r²SCAN gives the (310) surface of CdO (Pm-3m) a workfunction of 4.92 eV. r²SCAN gives the (111) face of AlFe$_6$B$_2$ (Immm) a workfunction of 4.79 eV. r2SCAN+rVV10 predicts that the (110) face of ZrTe$_4$ (P4/mcc) has a workfunction of 4.60 eV. PBEsol gives the (10-10) surface of La2In (P63/mmc) a workfunction of 3.06 eV.